Computed values

* TiSn2O6 [C222, no. 21]: SevenNet-l3i5 (machine-learned potential) formation energy -1.85 eV per atom
* AgPAsI [Pmm2, no. 25]: DFT-PBEsol formation energy 0.23 eV per atom
* Sb2Se2Te [R3m, no. 160], freestanding sheet, layer number N = 1: MACE-MPA-0+D3(BJ) (machine-learned potential) formation energy -0.18 eV per atom
* zinc-blende GaSb [F-43m]: r2SCAN+D3(BJ) (remark: doubtful: it includes the strain energy of another functional's geometry) formation energy -0.22 eV per atom [lab value: formation enthalpy = -41.8 kJ/mol (298 K)]
* InBP2 [R3m, no. 160]: MACE-MPA-0 (machine-learned potential) formation energy 0.16 eV per atom
* HfWO4 [Pc, no. 7]: DFT-PBEsol (remark: doubtful: it includes the strain energy of another functional's geometry) formation energy -2.57 eV per atom
* MoRu3Si4 [P-6m2, no. 187]: DFT-PBE (remark: doubtful: it includes the strain energy of another functional's geometry) formation energy -0.40 eV per atom
* Sr4Li4Al3Sn [P3m1, no. 156]: DFT-PBEsol formation energy -0.18 eV per atom
* LiPd2AsO4 [P4/nmm, no. 129]: SevenNet-0 (machine-learned potential) formation energy -0.99 eV per atom
* Cd3SeS2 [Cmc2_1, no. 36]: PET-OMat-S (machine-learned potential) formation energy -0.64 eV per atom
* InGa2Al2Sb5 [R3m, no. 160]: DFT-PBE formation energy -0.14 eV per atom
* Na2AgIn3S6 [C2/m, no. 12]: r2SCAN+D4 formation energy -0.99 eV per atom
* Cd2Hg2Zn4P4Br3Cl [Fmm2, no. 42]: DFT-PBEsol formation energy -0.39 eV per atom
* Fe2Pt3PdNi2 [Cmmm, no. 65]: SevenNet-0 (machine-learned potential) formation energy -0.14 eV per atom
* TiRuO3 [R3c, no. 161]: DFT-PBEsol formation energy -2.09 eV per atom
* MoO3 [P4/nmm]: DFT (r2SCAN) formation energy -2.04 eV per atom [lab value: MoO3 (orthorhombic, Pnma): formation enthalpy = -745 kJ/mol (298 K)]